compound & symmetry & system & theory & remark & result \\
\hline
TaMn2Ga & P4/mmm & - & PBEsol & - & electronic DOS in a window of about ±0.4 eV centered on the Fermi energy 0.705 states/eV per atom; spin polarization near the Fermi level -59.24 %; highest spin moment of any atom 1.240 Bohr magnetons \\
Mo4P3As5 & Cm & - & r2SCAN & - & electronic DOS in a window of about ±0.4 eV centered on the Fermi energy 0.317 states/eV per atom \\
NbMoSe3Te & Imm2 & - & r²SCAN+D3(BJ) & - & electronic DOS in a window of about ±0.4 eV centered on the Fermi energy 0.472 states/eV per atom \\
HfMoZr4N6 & Pm & - & r2SCAN & doubtful: the average over energy may be far from the value at the Fermi level itself, and can even change the other way & electronic DOS in a window of about ±0.4 eV centered on the Fermi energy 0.315 states/eV per atom \\
Y2Pt3AlGe4 & P-4m2 & - & r2SCAN & - & electronic DOS in a window of about ±0.4 eV centered on the Fermi energy 0.250 states/eV per atom \\
CaBSi & P-6m2 & C substituting for B, x_C = 25% & rMS-RPBEl & - & electronic DOS in a window of about ±0.4 eV centered on the Fermi energy 0.327 states/eV per atom \\
Cr2AlB2 & Cmmm & V substituting for Cr, 10% V & rev-vdW-DF2 & - & electronic DOS in a window of about ±0.4 eV centered on the Fermi energy 0.652 states/eV per atom \\
SrGaSi & I4_1md & Y substituting for Sr, 1 out of 10 & rev-vdW-DF2 & - & electronic DOS in a window of about ±0.4 eV centered on the Fermi energy 0.388 states/eV per atom \\
Y4RuIr & C2/c & neutral Y vacancy (12-fold site), 24-atom supercell & HSE06 & - & electronic DOS in a window of about ±0.4 eV centered on the Fermi energy 0.569 states/eV per atom \\
TiIr2Al & I4/mmm & Ag substituting for Ir, 1 out of 16 & r2SCAN & - & electronic DOS in a window of about ±0.4 eV centered on the Fermi energy 0.337 states/eV per atom \\
HfTi2In & P4/mmm & Zn substituting for In, 1 out of 8 & r2SCAN & - & electronic DOS in a window of about ±0.4 eV centered on the Fermi energy 1.087 states/eV per atom \\
Hf2Fe3Sn & P6_3/mmc & - & r²SCAN+rVV10 & - & electronic DOS in a window of about ±0.4 eV centered on the Fermi energy 0.571 states/eV per atom; spin polarization near the Fermi level -6.87 %; highest spin moment of any atom 2.360 Bohr magnetons \\
CaPt2AlGe & P4/nmm & neutral Ca on the Al site, 30-atom supercell & HSE12s & - & electronic DOS in a window of about ±0.4 eV centered on the Fermi energy 0.424 states/eV per atom \\
La3In4Ge & I4/mcm & - & HSE06 & - & electronic DOS in a window of about ±0.4 eV centered on the Fermi energy 0.515 states/eV per atom \\
Zr2V3W & R-3m & neutral vanadium on the W site, 24-atom supercell & r2SCAN & - & electronic DOS in a window of about ±0.4 eV centered on the Fermi energy 1.521 states/eV per atom \\
CaRh2Si2 & I4/mmm & - & optB86b-vdW & - & electronic DOS in a window of about ±0.4 eV centered on the Fermi energy 0.358 states/eV per atom \\
La2Au4GaSi3 & P-4m2 & neutral Au vacancy (site 3 of 3), 30-atom cell & r²SCAN+rVV10+SOC & - & electronic DOS in a window of about ±0.4 eV centered on the Fermi energy 0.376 states/eV per atom \\
Mn4As6S3 & R3m & Ge substituting for As (site 2 of 4), 1 out of 12 & AM05 & - & electronic DOS in a window of about ±0.4 eV centered on the Fermi energy 0.479 states/eV per atom \\
Mg6CuGa2 & P-62m & neutral Ga on the Mg site (12-fold site), 27-atom supercell & LDA & - & electronic DOS in a window of about ±0.4 eV centered on the Fermi energy 0.378 states/eV per atom \\
BeCu3S4 & P-43m & - & r2SCAN & - & electronic DOS in a window of about ±0.4 eV centered on the Fermi energy 0.588 states/eV per atom; ΔE_mix vs. F-43m BeS and F-43m CuS 30.88 meV per atom \\
ordered NbW0.5Mo0.5 & F-43m & - & HSE06 & - & electronic DOS in a window of about ±0.4 eV centered on the Fermi energy 0.538 states/eV per atom \\
Ti2Co3NiAl10 & Amm2 & - & LDA & - & electronic DOS in a window of about ±0.4 eV centered on the Fermi energy 0.468 states/eV per atom \\
ordered Ba0.5Sr0.5LaAl2O6 & I4/mmm & - & TM & - & electronic DOS in a window of about ±0.4 eV centered on the Fermi energy 0.602 states/eV per atom \\
LuCoH3 & Cmcm & - & PBEsol & - & electronic DOS in a window of about ±0.4 eV centered on the Fermi energy 0.245 states/eV per atom \\